With PBEsol, we obtain for LiCaC2N [Cm] a calculated band gap of 2.30 eV. Calculations on LiBaI3 [Imma] with r2SCAN+rVV10 yield a density of 4.74 g/cm³, an energy above competing phases of 61 meV/atom and a cohesive energy of 3.38 eV/atom. Calculations on AgCl [F-43m] with r2SCAN+rVV10 yield a calculated least direct gap of 1.53 eV. In experiments on AgCl (Fm-3m), the smallest direct gap is 5.15 eV (single crystal, direct transition at zone centre). With r2SCAN, we obtain for a (10-10)-oriented surface of NiAs-type RhBi [P63/mmc] a surface energy of 0.84 J/m².